DFT results

Within r2SCAN, the carbon interstitial (C_{i}) in Ru (P6_3/mmc) (supercell, N_sites = 96) is found to have a highest principal value of the elastic dipole tensor of 17.9 eV.